Calculated properties

crystal & space group & case & method & remark & surface energy γ [J/m^2] \\
\hline
CaPb & P4/mmm & (1 1 0) surface plane, d$_{slab}$ = 5.0 Å & r²SCAN+SOC & doubtful: it includes the strain energy of another functional's geometry & 0.5 \\
Pd$_3$AgZn & C2/m & (0 0 1) surface plane, d$_{slab}$ = 7.0 Å & r2SCAN meta-GGA & - & 1.5 \\
La$_4$Pd$_2$Ag$_5$ & P2/m & (1 0 0) surface plane, d$_{slab}$ = 7.4 Å & HISS & doubtful: it includes the strain energy of another functional's geometry & 1.0 \\
GaBNP & P3m1 & (11-20) surface, 4.8 Å film & DFT-LDA & doubtful: it includes the strain energy of another functional's geometry & 1.4 \\
CdHg$_2$Te$_3$ & F222 & (1 1 0) surface plane, d$_{slab}$ = 9.0 Å & PET-MAD-S 1.6 (machine-learned potential) & - & 0.0 \\
HgS (mercury sulfide) & P4$_2$/mnm & (1 1 0) surface plane, d$_{slab}$ = 12.7 Å & DFT-LDA & doubtful: it includes the strain energy of another functional's geometry & 0.3 \\
Sc$_3$Cu$_2$Al & P4/mmm & (1 0 1) surface plane, d$_{slab}$ = 12.3 Å & vdW-DF3-opt2 & doubtful: it includes the strain energy of another functional's geometry & 1.8 \\
RhAuCu$_2$ & P4/mmm & (1 1 0) surface plane, d$_{slab}$ = 3.9 Å & DFT-LDA & doubtful: it includes the strain energy of another functional's geometry & 2.0 \\
Sc$_2$Ir$_3$Ga & P$\bar{3}$m1 & (10$\bar{1}$0) surface plane, d$_{slab}$ = 11.5 Å & rev-vdW-DF2 & doubtful: it includes the strain energy of another functional's geometry & 2.4 \\
Y3Zn2Si4 & C2/m & (001) surface, 15.7 Å film & optB88-vdW & doubtful: it includes the strain energy of another functional's geometry & 1.2 \\
SrMg$_2$Au & Cmcm & (1 1 0) surface plane, d$_{slab}$ = 16.4 Å & MACE-MPA-0 (machine-learned potential) & - & 0.6 \\
Au$_4$Cu$_3$ & I4/mmm & (1 0 0) surface plane, d$_{slab}$ = 5.8 Å & DFT (PBEsol) & - & 1.3 \\
Na$_2$AgPO$_4$ & I$\bar{4}$2m & (1 0 0) surface plane, d$_{slab}$ = 7.2 Å & DFT (PBEsol) & - & 0.8 \\
Ru$_3$Co$_2$Ni$_2$ & Cm & (0 1 0) surface plane, d$_{slab}$ = 3.9 Å & HSE06 hybrid DFT & doubtful: it includes the strain energy of another functional's geometry & 2.1 \\
Sc2Zr2N3 & C2/m & (001) surface, 16.3 Å film & r2SCAN meta-GGA & - & 2.1 \\
Ta3C2 & R-3c & (10-11) surface, 4.5 Å film & DFT (PBEsol) & - & 3.5 \\
In4AlP4As & I-4m2 & (100) surface, 8.3 Å film & r2SCAN meta-GGA & - & 0.7 \\
CuHgInTe$_3$ & Cm & (0 1 0) surface plane, d$_{slab}$ = 6.7 Å & PET-OMat-S (machine-learned potential) & - & 0.2 \\
HfTe$_4$ & P4/mcc & (1 1 0) surface plane, d$_{slab}$ = 13.8 Å & WC & doubtful: it includes the strain energy of another functional's geometry & 0.3 \\
Zr2AlN & R-3m & (11-20) surface, 9.6 Å film & HSE06 hybrid DFT & doubtful: it includes the strain energy of another functional's geometry & 1.9 \\
AgCu9 & P4/mmm & (110) surface, 5.5 Å film & HSE06 hybrid DFT & doubtful: it includes the strain energy of another functional's geometry & 1.3 \\
ZnO (zinc oxide) & Pbca & (0 1 0) surface plane, d$_{slab}$ = 9.6 Å & vdW-DF2 & doubtful: it includes the strain energy of another functional's geometry & 0.9 \\
CrAl$_8$ & I4/mmm & (0 0 1) surface plane, d$_{slab}$ = 3.9 Å & r²SCAN+SOC & - & 1.3 \\
Sc$_5$SiSe$_4$ & I4/m & (1 0 0) surface plane, d$_{slab}$ = 17.1 Å & HSE06 hybrid DFT & doubtful: it includes the strain energy of another functional's geometry & 0.9 \\
Nb$_4$Mn$_5$Al & P4/mmm & (1 1 0) surface plane, d$_{slab}$ = 6.4 Å & MACE-MPA-0 (machine-learned potential) & - & 1.9 \\
ordered Ba$_{0.5}$Ca$_{0.5}$F & R$\bar{3}$m & (10$\bar{1}$0) surface plane, d$_{slab}$ = 6.3 Å & DFT (PBEsol) & - & 0.5 \\
Pt4Ni3Sn & I4/mmm & (100) surface, 9.7 Å film & SevenNet-0 (machine-learned potential) & - & 1.5 \\
Fe$_3$Pt & P6$_3$/mmc & (0001) surface plane, d$_{slab}$ = 6.4 Å & SevenNet-0 (machine-learned potential) & - & 1.3 \\
Zr5VRu4 & P4/mmm & (110) surface, 9.1 Å film & SevenNet-0 (machine-learned potential) & - & 1.6 \\
YRu$_4$P$_2$ & P4$_2$/mnm & (0 0 1) surface plane, d$_{slab}$ = 7.5 Å & r²SCAN-L & doubtful: it includes the strain energy of another functional's geometry & 2.1 \\
ScRuPtSn & I$\bar{4}$m2 & (1 0 0) surface plane, d$_{slab}$ = 10.7 Å & vdW-DF3-opt1 & doubtful: it includes the strain energy of another functional's geometry & 1.8 \\
CsBaIrH$_6$ & F$\bar{4}$3m & (1 1 0) surface plane, d$_{slab}$ = 11.7 Å & r2SCAN meta-GGA & - & 0.2 \\